Formula, Symmetry, Functional, Result
PtVS₄, P1, r2SCAN+rVV10, V-site μ_spin magnitude (incl. SOC) 0.97 μB
Cr4ZnGeC2, P-6m2, DFT-r2SCAN, unscreened Drude ħω_p 2.89 eV; minimum Drude plasma frequency over polarization directions 1.27 eV; lowest-energy plasmon 13.65 eV; Q_LSP (−ε′/ε″) at 633 nm 0.05; solar absorptance of an opaque sample 45 %; luminous transmittance of a 10 nm thick film 28 %